{"formula": "Ca2PdAu", "case": "(010)-oriented film, about 9 Å thick (on the ordered crystal's own axes), with Zn for the outermost Au", "xc": "HSE06", "workfunction [eV]": 3.08}